First-principles data

DFT (PBEsol) predicts that FeCoTe2 in Imm2 (+1.2% biaxial strain in the (001) plane) has a calculated E_gap of 0.00 eV. hybrid DFT (HSE06) predicts that ZrMoTe4 in P2/m has a calculated E_gap of 0.00 eV. HSE06@PBE gives AlNbC2 in P63mc a calculated E_gap of 1.33 eV. GW (G0W0@PBE) predicts that CsMgF3 (cesium magnesium fluoride) in Pm-3m (+3% [111] uniaxial strain) has a calculated E_gap of 10.33 eV. DFT (r2SCAN) gives MgCdSnGeO6 in R3 (+2% [1-100] uniaxial strain) a calculated E_gap of 2.18 eV. DFT (PBE) predicts that a two-dimensional (2D) nanosheet of Zr2SSe3 (lattice fixed to that of Sn2SSe3) has a calculated E_gap of 0.71 eV. HSE06@PBE gives ZrGeO4 (zirconium germanate) in Cmmm (pressurized to 3 GPa) a calculated E_gap of 3.30 eV. Experimentally, unstrained CuGaSe2 (chalcopyrite, I-42d) has a band gap of 1.63 eV (298 K, one of two listed values). DFT (PBEsol) predicts that chalcopyrite copper gallium diselenide (-0.5% [001] uniaxial strain) (remark: doubtful: the gap is so narrow that the bands may be crossed or inverted) has a calculated E_gap of 0.12 eV.